{"compound": "monoclinic AgAuSb2Te2", "space_group": "Cc", "method": "r²SCAN+rVV10", "formation energy from the elements [eV atom⁻¹]": -0.07}
{"compound": "Cu2BeSiSe4", "space_group": "I-4", "method": "DFT-PBEsol", "formation energy from the elements [eV atom⁻¹]": -0.42}